[rev-vdW-DF2] TiBr₄/TiN(100), clean surface, molecularly adsorbed at 0.86 per nm²: length of the shortest adsorbate-to-surface Ti-N bond = 1.96 angstrom